SiTi (space group Pnma) by DFT-r2SCAN => bulk modulus 155 GPa
Pd₂Si (space group P-62m) by DFT-r2SCAN => bulk modulus 194 GPa